Simulation summary

LDA predicts that a bilayer of H-WSTe (Te-W-S from the bottom) on MoSe2 in AbA AbA stacking (stacking sequence read from the bottom up, capital letters denote anions, lattice-matched by strain) (remark: not checked against measurements) has an energy measured from that of the AbA BcB registry of 63.36 meV per unit cell, an interlayer distance between facing atomic planes of 3.969 Å and an electrostatic potential of the top vacuum region relative to the bottom one of -1265.0 mV.
r²SCAN+rVV10 gives polar Pca2₁ HfO2 containing Sr on 3.12% of cation sites together with compensating O-site vacancies on 1.56% of O sites (biaxially strained (+3%) (001) film, one Hf31SrO63 special quasi-random supercell, monodomain state, direction 1 the long axis and direction 3 the polar axis, with P measured from fluorite) (remark: not checked against measurements) a piezoelectric tensor element e33 of -2.78 C m⁻², a piezoelectric tensor element e31 of -4.68 C m⁻², a piezoelectric tensor element e32 of -2.64 C m⁻², a piezoelectric tensor element e15 of -0.88 C m⁻² and a piezoelectric tensor element e24 of 0.15 C m⁻².
PBEsol predicts that tetragonal ScAu2 (I4/mmm) (r2SCAN-optimized geometry) has an a-axis ρ₀λ figure of merit in the constant-mean-free-path approximation of 15.8 ×10⁻¹⁶ Ω m², a ρλ along the c axis at constant λ of 16.7 ×10⁻¹⁶ Ω m² and a ρ0λ from the directionally averaged conductivity in the constant-mean-free-path approximation of 16.1 ×10⁻¹⁶ Ω m².
BEEF-vdW on rescaled rev-vdW-DF2 geometries predicts that RuSi(110) (CsCl prototype, Ru/Si termination) with Sb on one Si site 4.2 Å deep (remark: the same calculation in rev-vdW-DF2 missed its lab check on pure metals) has a ΔE_sub (Sb from SbH3(g) − 3/2 H2(g), Si to Si(s)) of 1.16 eV.
r²SCAN ΔSCF on HSE06 geometries gives a Si atom (bonded to 1 O at 1.64 Å and 3 C at 1.88 to 1.89 Å; 2.2 Å from the defect's centre; 0.3 Å into the 4H-SiC from the interface at the C face (000-1) of 4H-SiC) at interstitial C (charge 0; 2.4 Å into the 4H-SiC from the interface at the C face (000-1) of 4H-SiC) in a stack of SiO2 on 4H-SiC(0001) and (000-1) (remark: atoms' shifts narrowly missed their lab check; one small model of the interface; the frozen core made Si's shifts 12% too large in test molecules) a ΔEB(Si 2p) relative to the mean EB inside the 4H-SiC without the defect of 0.66 eV.
PBEsol (partly with r²SCAN force constants) + T-matrix and Boltzmann transport predicts that P on Ga's site in ZnInGaO4 (R3m) (ordered model, charge +2, no free-carrier scattering, 1e20 defects/cm³) (remark: the same calculation in r2SCAN missed its lab check on dopants that give free carriers; the defect's scattering is probably a little low; the real, disordered material conducts heat much less well) has a κ_lat perpendicular to c at 300 K of 21.7 W/(m·K) and a phonon thermal conductivity parallel to the c-axis at T = 300 K of 17.1 W/(m·K).
DD-r²SCAN gives substitutional Ni on the Hf site (NiHf) in monoclinic hafnium oxide (M_tot = 1 μ_B at q = -1, M_tot = 2 μ_B at q = -2) (remark: the spin is unsure; such values missed their lab check) a Franck–Condon energy EFC in final charge state -1, from the ground-state geometry of initial charge state -2 of 0.99 eV, a Huang–Rhys factor in charge state -1, starting from the geometry of charge state -2 of 22, an effective phonon energy ħΩ in charge state -1, along the -1/-2 configuration coordinate of 39 meV, a Franck–Condon energy EFC in final charge state -2, from the ground-state geometry of initial charge state -1 of 1.25 eV, a Huang–Rhys factor in charge state -2, starting from the geometry of charge state -1 of 29 and an effective phonon energy ħΩ in charge state -2, along the -1/-2 configuration coordinate of 38 meV.
HSE06 predicts that Zn on Si's site in Si2N2O (Cmc21) (charge 0, spin 1, about C1 symmetry, nucleus: Si with 1 O at 1.62 Å and 3 N at 1.71 to 1.74 Å, 1.74 Å from the atom with the most spin, mean of 2 alike) (remark: the isotropic part lacks core polarization) has an isotropic ²⁹Si hyperfine parameter A_iso of 13.3 MHz and an axial spin-dipolar term b of the ²⁹Si A-tensor (A∥ = a_iso + 2b) of 0.12 MHz.
RPBE gives an isolated Cu adatom on Pd(111) (remark: the same calculation in r2SCAN+rVV10 missed its lab check on metal adatoms; the slab's magnetism may be an artefact) an Ead, free-atom reference (negative for exothermic adsorption) of -2.462 eV.
HSE06 on r²SCAN geometries gives an O atom (bonded to 1 In, 1 Ga and 2 Zn; 3.50 Å from the defect) at interstitial H (charge -1; as a hydroxyl; nearest metals Zn at 2.4 Å, Zn at 2.6 Å, Zn at 2.6 Å, Ga at 2.7 Å and In at 2.7 Å) in amorphous oxide with a metal composition of In:Ga:Zn = 1:1:4 (remark: such values missed their lab check; a learned potential made the glass; the structure isn't a minimum in HSE06; it may ionize in a larger cell; metals trap two of the electrons, and in HSE06 such forms are almost never as stable as charge +1) a ¹⁷O quadrupole coupling constant (C_Q) of -2.72 MHz.
RPBE-D3//r²SCAN+rVV10 predicts that O2 on a single free h-BN sheet (adsorbed as the whole molecule, 0.74 per square nanometre) (remark: not checked against measurements) has an E_slab+ads − E_slab − E_ads,free of -0.09 eV.
r²SCAN+rVV10 predicts that EtOH adsorbed on bare cubic TaN(100), distorted (adsorbed as the whole molecule, 0.65 per square nanometre) (remark: the thin slab distorts; the surface is metastable, as it has a lower form) has a q_ads (Bader, net) of -0.01 e and a ΔΦ of -0.51 eV.